Calculated properties

amorphous In-Ga-Zn-O (In:Ga:Zn = 1:3:6), O atom (bonded to 1 In, 1 Ga and 1 Zn; 3.09 Å from the defect) at an O vacancy (charge 0; the missing O was bonded to 1 In, 1 Ga and 2 Zn; nearest metals Ga at 1.7 Å, Zn at 1.7 Å, Zn at 1.9 Å, In at 2.8 Å and Ga at 3.5 Å) by HSE06 on r2SCAN geometries (remark: such values missed their lab check; a learned potential made the glass; the sign means little, as η is near 1) => ¹⁷O QCC (C_Q) 4.47 MHz
α-AlF3(01-12) with an added AlF3 monomer, reaction Al* + 3 F* + Ga(NMe2)3(g) → AlF2(NMe2)(g) + GaF(NMe2)2(g) at the added Al atom (originally bonded to 5 F), 1.92 nm² cell by RPBE//r2SCAN+rVV10 (remark: r2SCAN+rVV10 missed its lab check on which materials etch) => net reaction energy per atom removed 1.83 eV
gas-phase dissociation MeCHO⁺ → HCO⁺ + CH3, parent molecule: acetaldehyde by ωB97M-V//ωB97X-D3(BJ) (remark: not checked against measurements) => ΔE_diss(0 K) 1.72 eV
(CH)_N in free-standing monolayer h-BN by rev-vdW-DF2 (remark: not checked against measurements) => formation energy when neutral (from graphite, H2 gas and N2 gas) 2.75 eV
gaseous HfF4(thf), name: tetrafluoro(tetrahydrofuran)hafnium by r2SCAN-D4//ωB97X-D3(BJ) (remark: not checked against measurements; the ion is at best metastable; a dipole-bound anion wouldn't show in this basis) => AEA -0.38 eV
gas-phase DEA pathway from IrH(PF3)2 to the fragment anion PF3⁻ and its neutral counterpart IrH(PF3) by r2SCAN-D4//ωB97X-D3(BJ) (remark: not checked against measurements) => thermochemical reaction threshold ΔE(0 K) 2.32 eV
sinoite (Si2ON2), Mn_Si center by HSE => d_min(Mn–O), q = -2 1.92 Å, off-center distance of the Mn dopant, charge state -2 0.19 Å
one V atom on suspended single-layer 1H-MoS2 with a vacancy cluster of one Mo plus three nearest-neighbour S atoms, cut from the top face, where it lands from below by r2SCAN+rVV10 => V Bader charge 1.19 e, Hirshfeld moment on V 0.68 Bohr magnetons, spin moment of the whole cell (N↑ − N↓) 1 Bohr magnetons, d_min(V–S) 2.24 Å, d_min(V–Mo) 2.98 Å
intermetallic Os2Al3 (I4/mmm), paired Os and Al vacancies by GGA-PBEsol (remark: not checked against measurements; uses lower magnetic states in which it wasn't relaxed) => pairing energy (energy cost of separating the pair) for Al vacancy and Os vacancy 0.85 eV
RhAl(110) slab with one Ni atom substituted at the Al site 4.3 Å below its Al/Rh-terminated surface by RPBE on rescaled rev-vdW-DF2 geometries (remark: the same calculation in rev-vdW-DF2 missed its lab check on pure metals) => substitution energy E_sub (Ni from FM bulk Ni, Al to bulk Al) 2.10 eV
dissociation of adsorbed SiH3OC(CH3)(CHC(CH3)(O)) into acac* and SiH3* on Rh(111), acac: acetylacetonate by harmonic transition-state theory on rev-vdW-DF2 (remark: this method missed its lab check on barriers; the barrier may be far too high, as the path may not begin at the reactant's lowest pose; it probably has a faster way to split; no saddle was found on the path; a reactant or product has no intact minimum; further bonds break past the saddle) => log10 of the reactive sticking probability at 300 °C 0.0
reaction AsOI⁺(g) → AsI⁺(g) + O(g) by ωB97M-V//ωB97X-D3(BJ) (remark: not checked against measurements) => ΔE_diss(0 K) 3.90 eV